Calculated properties

| formula | symmetry | case | functional | result |
|---|---|---|---|---|
| Ba$_4$Cu$_2$O$_7$ | C2/m, #12 | temperature: 900, bands: hse06, carriers: electrons, doping: 19 | strained cells' stresses (r2SCAN+U) | longitudinal modulus, as AMSET was given it 84 GPa |
| Cu$_{16}$Zn$_6$Si$_7$ | Fm-3m, #225 | - | r2SCAN | volume 12.8 Å³/atom |